A C atom (bonded to H and 2 C; one of 5 alike) of intact adsorbed aniline on bare α-Al2O3(1-102) (coverage 0.82 per nm²) was studied in r²SCAN on r²SCAN+rVV10 geometries, where its C Bader charge (ground state) equals -0.09 e, its final-state Bader charge of C, including the core-hole charge equals -1.33 e, its Bader electrons gained by the adsorbate upon core-hole creation (overestimates the charge transfer) equals 0.12 and its range of initial-state C 1s core-level shifts among like atoms (max − min) equals 0.19 eV. Within DFT-r2SCAN, polar orthorhombic HfO2 (space group 29) with cation-site Ag at 6.25% and compensating O vacancies on 4.69% of the O sublattice (stress-free, one quasi-random Hf30Ag2O61 cell, single domain, axis 1 the long one and 3 along the polarization as counted from fluorite) (remark: not checked against measurements; uncertain, as one strain is very soft) is found to have a piezoelectric coefficient d33 of -0.7 pm/V, a piezoelectric coefficient d31 of 0.4 pm/V, a piezoelectric coefficient d32 of -3.4 pm/V, a piezoelectric coefficient d15 of 2.7 pm/V and a piezoelectric coefficient d24 of 10.4 pm/V.